Calculated properties

We ran TASK on the Hᵢ (q = 0) defect in RuWHfC in P6̄m2, hexagonal (32-atom cell) and found that its density of states within about 0.4 eV of the Fermi level is 0.440 states/eV per atom.